formula & space group & system & measured & theory & mean electron effective mass [m_e] \\
\hline
Nb2O5 & Pmm2 & - & Nb2O5 (α): electron mass 4 m_e (oxygen-deficient, n-type, Seebeck effect) & LDA & 0.56 \\
hexagonal boron nitride & - & under biaxial strain of +1.2% in the (0001) plane & - & LDA & 0.51 \\
antimony sulfobromide & Pnma, No. 62 & under biaxial strain of -2% in the (010) plane & - & PBE+D3 & 0.36 \\
ordered In0.4Al0.6P0.4As0.6 & R3m, No. 160 & - & - & LAK & 0.38 \\